First-principles data

According to r2SCAN, a Si dangling bond (backed by three Si) with added OH near the interface of SiO2 on Si0.75Ge0.25(001) strained to Si (0.8 Å into the Si0.75Ge0.25 from interface 2) (remark: one site in one model; shallow levels aren't counted; a lower structure may be missing; its depth differs with its charge) has a sole stable charge state within the Si$_{0.75}$Ge$_{0.25}$ band gap of 0.00 e.
According to r2SCAN, As on Si's site near the interface of pseudomorphic Si0.75Ge0.25 on Si(001) (2.1 Å into the Si0.75Ge0.25 from interface 1, at a site bonded to 4 Si) (remark: one site in one model; shallow levels aren't counted) has a sole stable charge state within the Si$_{0.75}$Ge$_{0.25}$ band gap of 1 e.